Simulation summary

O adatom on Mo(321) precovered with 13.2 O atoms per nm², 1.67 nm² surface supercell
functional: rev-vdW-DF2
remark: this method missed its lab check on clean surfaces; the layer rearranges into a lower form than its reference; the clean surface's cell may differ in width
E_ads − E_ads(clean surface), positive if weaker: -0.07 eV

hydroxylated β-Ga2O3(010), with 5.8 terminal OH and 5.8 bridging OH per nm², reaction O-InMe(dmp)* + H2O → O-In(OH)(dmp)* + CH4 (co-reactant's ligand exchange; following O-H* + InMe2(dmp) → O-InMe(dmp)* + CH4; the grafted In is bonded to two OH of the surface; dmp = 3-dimethylaminopropyl), 1.37 nm² cell
functional: r2SCAN+rVV10
νi(TS), lower bound: 1079 cm-1

amorphous InGaZnO_x (In/Ga/Zn molar ratio 1/2/1), Ga atom (neighbours O at 1.92, 1.93, 1.98 and 2.06 Å; H at 1.66 Å; nearest metal Zn at 2.88 Å; 1.66 Å from the defect) at an O vacancy holding one H (charge +1; as H on metal; the missing O was bonded to 1 In, 1 Ga and 1 Zn; nearest metals Zn at 2.0 Å, Ga at 2.0 Å, In at 2.9 Å, Ga at 3.1 Å and Ga at 3.2 Å)
functional: LAK ΔSCF on r2SCAN geometries
remark: not checked against measurements; a learned potential made the glass; without the cell's charged background, about 0.2 eV higher per unit of positive charge
ΔEB(Ga 2p) with respect to the pristine-film Ga average: 0.43 eV

gaseous Bi(OMe)3, name: trimethoxobismuth
functional: binary-encounter-Bethe (BEB) theory on G0W0 levels//ωB97X-D3(BJ)
remark: this method missed its lab check
maximum of the total ionization cross section σ_ion(E) for electron collisions: 19.3 Å²

hydroxylated m-HfO2(-111) with terminal and bridging OH coverages of 2.3 and 2.3 nm⁻², N atom (in C9H17N2Zr; bonded to 2 C and Zr, and to Hf of the surface; one of 2 alike) of the adsorbed product of the step O-H* + ZrCp(NMe2)3 → O-Zr(C5H5)(NMe2)2* + HNMe2, coverage 0.76 × 10¹⁴ cm⁻²
functional: HSE06 ΔSCF on r2SCAN+rVV10 geometries
remark: its lab check passed, but had no case like this; the product may have lower forms
EB(N 1s) (adsorbate-free surface E_vac = 0, calibrated to one experimental line): 403.12 eV

bare TiN(100) surface, one impact of a neutral 35 eV Ar atom, normal incidence, aimed 0.1 Å from the highest Ti atom, along a line passing 0.10 Å from Ti 0.2 Å below the top and 0.10 Å from N 2.2 Å below the top, slab at 0 K, depths measured down from the host's highest atom, negative above it
functional: r2SCAN molecular dynamics
remark: one trajectory, not a mean
depth of the incident particle at 1 fs: -4.07 Å
depth of the incident particle at 6 fs: -3.42 Å
depth of the incident particle at 11 fs: -2.77 Å
depth of the incident particle at 16 fs: -2.12 Å
depth of the incident particle at 21.2 fs: -1.48 Å
depth of the incident particle at 25.1 fs: -1.13 Å

Ni substituting for Si at the Σ5 (310)[001] symmetric tilt grain boundary in fluorite CoSi2, most stable site, one solute atom per 0.89 nm²
functional: r2SCAN
d_min(Ni-Si) at the Ni solute: 2.27 Å
d_min(Ni-Co) at the Ni solute: 2.41 Å
Q_Bader(Ni solute): -0.60 e
Voronoi volume of the Ni solute: 13.6 Å³

cubic Dy2O3, Ag on Dy's site, on the 8a site with 6 O neighbours at a mean 2.28 Å
functional: HSE06
nearest-neighbor Ag-O distance (charge state -1): 2.24 Å
Δr(Ag) from the lattice site, q = -1: 0.00 Å
nearest-neighbor Ag-O distance (charge state -2): 2.47 Å
Δr(Ag) from the lattice site, q = -2: 0.08 Å